Computed values

P-doped t-Hf0.5Zr0.5O2 (P42/nmc) with 12.5% of cation sites substituted and 3.12% of cation sites vacant for charge compensation, no applied stress, one SQS realization with cell contents Zr14Hf13P4O64 | r2SCAN+rVV10 (remark: not checked against measurements; the tetragonal cell is distorted, and is tetragonal only on average) | B_VRH 170 GPa | Hill-averaged shear modulus 45 GPa